Task: estimate the ωB97M-V//ωB97X-D3(BJ) result for gaseous CoBr(CO)⁺ (cation of: bromo(carbonyl)cobalt).
Answer: ground-state multiplicity 4

Q: What does ωB97M-V//ωB97X-D3(BJ) give for gaseous ReO2(OMe)⁻ (anion of: methoxodioxorhenium)?
A: The ground-state multiplicity is 2.

Q: What does ωB97M-V//PBE0-D3(BJ) give for gaseous NiCl2(PH3) (remark: a ground state's spin is unsure)?
A: The spin multiplicity of the ground state is 3.

Task: estimate the ωB97M-V//ωB97X-D3(BJ) result for gaseous CoCp(CNMe) (name: (cyclopentadienyl)(methyl isocyanide)cobalt).
Answer: ground-state multiplicity 3

Task: estimate the ωB97M-V//ωB97X-D3(BJ) result for gaseous TiI2⁺ (cation of: titanium diiodide).
Answer: ground-state multiplicity 2

Task: estimate the ωB97M-V//ωB97X-D3(BJ) result for gaseous WClBr3⁺ (cation of: tribromochlorotungsten).
Answer: ground-state multiplicity 2

Q: What does ωB97M-V//ωB97X-D3(BJ) give for gaseous HfO(OH)⁺ (cation of: hydroxooxohafnium)?
A: The ground-state multiplicity is 1.

Q: What does ωB97M-V//ωB97X-D3(BJ) give for gaseous CoMe (name: methylcobalt)?
A: The ground-state multiplicity is 3.

Q: What does ωB97M-V//ωB97X-D3(BJ) give for gaseous TaHCp2?
A: The ground-state multiplicity is 3.

Task: estimate the ωB97M-V//ωB97X-D3(BJ) result for gaseous PtCl4 (name: platinum tetrachloride).
Answer: ground-state multiplicity 3

Q: What does ωB97M-V//ωB97X-D3(BJ) give for gaseous Mo(NH2)4 (name: tetraamidomolybdenum)?
A: The ground-state multiplicity is 1.

Task: estimate the ωB97M-V//ωB97X-D3(BJ) result for gaseous Si(CF3)2 (name: bis(trifluoromethyl)silicon).
Answer: ground-state multiplicity 1

Task: estimate the ωB97M-V//PBE0-D3(BJ) result for gaseous Co(CO)4.
Answer: spin multiplicity of the ground state 2

Q: What does ωB97M-V//ωB97X-D3(BJ) give for gaseous HCO⁻ (anion of: formyl radical)?
A: The ground-state multiplicity is 1.

Task: estimate the ωB97M-V//ωB97X-D3(BJ) result for gaseous IrO2Br2⁺ (cation of: dibromodioxoiridium).
Answer: ground-state multiplicity 1

Task: estimate the ωB97M-V//PBE0-D3(BJ) result for gaseous MoCp2H2.
Answer: spin multiplicity of the ground state 1

Task: estimate the ωB97M-V//ωB97X-D3(BJ) result for gaseous GaMe(OMe)⁻ (anion of: methoxo(methyl)gallium).
Answer: ground-state multiplicity 1

Q: What does ωB97M-V//ωB97X-D3(BJ) give for gaseous MoH2(SiH3)Cp?
A: The ground-state multiplicity is 3.

Q: What does ωB97M-V//ωB97X-D3(BJ) give for gaseous Hf(NH2)2(NMe2)⁺ (cation of: diamido(dimethylamido)hafnium)?
A: The ground-state multiplicity is 1.

Q: What does ωB97M-V//ωB97X-D3(BJ) give for gaseous InMeEt⁺ (cation of: ethyl(methyl)indium)?
A: The ground-state multiplicity is 1.

Q: What does ωB97M-V//ωB97X-D3(BJ) give for gaseous InMe(CF3)⁺ (cation of: methyl(trifluoromethyl)indium)?
A: The ground-state multiplicity is 1.

Task: estimate the ωB97M-V//PBE0-D3(BJ) result for gaseous Pb(NEt2)2.
Answer: spin multiplicity of the ground state 1

Q: What does ωB97M-V//ωB97X-D3(BJ) give for gaseous Pd(O2CH)2 (name: bis(formato)palladium)?
A: The ground-state multiplicity is 1.

Task: estimate the ωB97M-V//ωB97X-D3(BJ) result for gaseous MoCl(CO)5⁻ (anion of: pentacarbonylchloromolybdenum).
Answer: ground-state multiplicity 1

Task: estimate the ωB97M-V//ωB97X-D3(BJ) result for gaseous FeBr2(CO)4 (name: dibromotetracarbonyliron).
Answer: ground-state multiplicity 1

Q: What does ωB97M-V//ωB97X-D3(BJ) give for gaseous Hf(O)H⁻ (anion of: hydridooxohafnium)?
A: The ground-state multiplicity is 1.

Q: What does ωB97M-V//ωB97X-D3(BJ) give for gaseous RuOBr3 (name: tribromooxoruthenium)?
A: The ground-state multiplicity is 2.

Task: estimate the ωB97M-V//ωB97X-D3(BJ) result for gaseous SiClBrI⁺ (cation of: bromochloroiodosilyl radical).
Answer: ground-state multiplicity 1

Task: estimate the ωB97M-V//ωB97X-D3(BJ) result for gaseous Cu(O2CH)2⁺ (cation of: bis(formato)copper).
Answer: ground-state multiplicity 1

Task: estimate the ωB97M-V//PBE0-D3(BJ) result for gaseous Ir(EtCp)(chd) (chd: 1,3-cyclohexadiene).
Answer: spin multiplicity of the ground state 1

Q: What does ωB97M-V//ωB97X-D3(BJ) give for gaseous P(SH)2⁻ (anion of: bis(sulfanyl)phosphorus)?
A: The ground-state multiplicity is 1.

Task: estimate the ωB97M-V//ωB97X-D3(BJ) result for gaseous GaH2(NMe3)⁻ (anion of: dihydrido(trimethylamine)gallium).
Answer: ground-state multiplicity 1